Simulation summary

a-InGaZnO4 (low density, 5.24 g/cc), Ga atom (bonded to 4 O; 3.55 Å from the defect) at interstitial H (charge +1; as a hydroxyl; nearest metals Ga at 2.3 Å, Zn at 2.6 Å, In at 2.6 Å, Zn at 3.1 Å and Zn at 3.4 Å) by LAK on r2SCAN geometries (remark: such values missed their lab check; a learned potential made the glass) → quadrupole coupling C_Q of ⁷¹Ga 12.7 MHz